{"compound": "Ca3LaP2N", "space_group": "No. 71", "method": "DFT-r2SCAN", "electron density-of-states effective mass [m₀]": 0.46, "Nc at room temperature [cm^-3]": 7.8e+18, "energy distance from the lowest conduction band to the next [eV]": 0.28, "hole mass [m₀]": 0.56, "hole density-of-states effective mass [m₀]": 1.6, "VB effective density of states at room temperature [cm^-3]": 4.9e+19}
{"compound": "RbNaThBr6", "space_group": "No. 163", "method": "r2SCAN+rVV10", "electron density-of-states effective mass [m₀]": 35, "Nc at room temperature [cm^-3]": 5.2e+21, "energy distance from the lowest conduction band to the next [eV]": 0.00, "hole mass [m₀]": 13, "hole density-of-states effective mass [m₀]": 21, "VB effective density of states at room temperature [cm^-3]": 2.4e+21}
{"compound": "C3H8MgN2O6", "space_group": "No. 19", "method": "r2SCAN+rVV10", "electron density-of-states effective mass [m₀]": 10, "Nc at room temperature [cm^-3]": 8.3e+20, "energy distance from the lowest conduction band to the next [eV]": 0.00, "hole mass [m₀]": 10, "hole density-of-states effective mass [m₀]": 13, "VB effective density of states at room temperature [cm^-3]": 1.2e+21}
{"compound": "langasite-type La3Zn3SbSi2O14", "method": "DFT-r2SCAN", "electron density-of-states effective mass [m₀]": 0.56, "Nc at room temperature [cm^-3]": 1.1e+19, "energy distance from the lowest conduction band to the next [eV]": 0.89, "hole mass [m₀]": 4.7, "hole density-of-states effective mass [m₀]": 7.2, "VB effective density of states at room temperature [cm^-3]": 4.9e+20}
{"compound": "Ag3CoF6", "space_group": "No. 71", "method": "r2SCAN+U", "electron density-of-states effective mass [m₀]": 0.54, "Nc at room temperature [cm^-3]": 9.9e+18, "energy distance from the lowest conduction band to the next [eV]": 1.70, "hole mass [m₀]": 1.9, "hole density-of-states effective mass [m₀]": 6.4, "VB effective density of states at room temperature [cm^-3]": 4e+20}
{"compound": "K3ReS4", "space_group": "No. 36", "method": "r2SCAN+rVV10", "electron density-of-states effective mass [m₀]": 2.5, "Nc at room temperature [cm^-3]": 1e+20, "spacing of the two lowest conduction bands in the spin channel of the CBM [eV]": 0.07, "hole mass [m₀]": 5.1, "hole density-of-states effective mass [m₀]": 9.7, "VB effective density of states at room temperature [cm^-3]": 7.6e+20}
{"compound": "Ag4AlF7", "space_group": "No. 12", "method": "DFT-r2SCAN", "electron density-of-states effective mass [m₀]": 0.53, "Nc at room temperature [cm^-3]": 9.5e+18, "energy distance from the lowest conduction band to the next [eV]": 2.27, "hole mass [m₀]": 5.1, "hole density-of-states effective mass [m₀]": 15, "VB effective density of states at room temperature [cm^-3]": 1.4e+21}
{"compound": "TlInPaCl6", "space_group": "No. 163", "method": "r2SCAN+rVV10", "electron density-of-states effective mass [m₀]": 14, "Nc at room temperature [cm^-3]": 1.4e+21, "spacing of the two lowest conduction bands in the spin channel of the CBM [eV]": 0.00, "E_CBM(opposite spin) − E_CBM [eV]": 0.34, "hole density-of-states effective mass [m₀]": 22, "VB effective density of states at room temperature [cm^-3]": 2.5e+21}